r²SCAN+rVV10 run on P6_3/mmc Nb4AlC3(0001) on R-3m PtCoO2(01-12) finished: work of separation = 4.06 J/m², shortest distance across = 2.04 Å, contact potential = -0.508 eV
r²SCAN+rVV10 run on P6_3/mmc PdTe(10-10) on C2/m Nb2Se(001) finished: work of separation = 0.885 J/m², shortest distance across = 2.88 Å, contact potential = 1.32 eV